{"formula": "the second transition state in the aqueous cleavage of the B-O bond of B(OH)2-OSi(OH)3 (a cluster model of borosilicate glass) by HF", "case": "4 further explicit waters, etchant at 1 mol/L, associative path; at this point: H transfer", "xc": "B3LYP-D4/C-PCM", "B–O_LG distance (LG: leaving group) [Å]": 1.549, "unsigned wavenumber of the imaginary mode [cm⁻¹]": 522}
{"formula": "second transition state in the aqueous cleavage of the B-O bond of B(OH)2-OSi(OH)3 (a cluster model of borosilicate glass) by acid hydrolysis with H3O⁺", "case": "6 further explicit waters, etchant at 1 mol/L, associative path; at this point: 2 H transfers", "xc": "B3LYP-D4/C-PCM", "B–O_LG distance (LG: leaving group) [Å]": 1.534, "unsigned wavenumber of the imaginary mode [cm⁻¹]": 509}
{"formula": "protolytic elimination of CH4 from B(CH3)2(OH) + H2O to form B(CH3)(OH)2 in the gas phase", "xc": "ωB97X-D3(BJ)", "B-O distance (new bond, first product) [Å]": 1.38, "Mayer's bond order for the new boron-oxygen bond in the first-listed product": 1.41, "Hirshfeld atomic charge of boron in product 1 [e]": 0.26, "d(H–C) of the new bond in the second product [Å]": 1.10, "Mayer bond index for the H-C bond formed in the second product": 1.00}
{"formula": "transition state of the gas-phase ligand exchange Ru(acac)2(CO)2 + BH3 → RuH(acac)(CO)2 + BH2OC(CH3)(CHC(CH3)(O))", "case": "singlet path, step 1 of 2; acac: acetylacetonate", "xc": "ωB97X-V", "B–O separation for the bond created by the reaction [Å]": 1.54, "Mayer bond order of the B–O bond formed in the reaction": 0.62}
{"formula": "the product complex of the gas-phase ligand exchange Rh(acac)(cod) + BCl3 → Rh(cod)Cl + BCl2OC(CH3)(CHC(CH3)(O))", "case": "singlet; acac: acetylacetonate, cod: 1,5-cyclooctadiene", "xc": "ωB97X-D3(BJ)", "B–O separation for the bond created by the reaction [Å]": 1.47, "Mayer bond order of the B–O bond formed in the reaction": 1.93}
{"formula": "second transition state in the aqueous cleavage of the B-O bond of BF2-OSi(OH)3 (a cluster model of borosilicate glass) by HF with H3PO4", "case": "3 further explicit waters, etchant at 1 mol/L, its parts already together, associative path; at this point: H transfer", "xc": "B3LYP-D4/C-PCM", "B–O_LG distance (LG: leaving group) [Å]": 1.506, "unsigned wavenumber of the imaginary mode [cm⁻¹]": 300}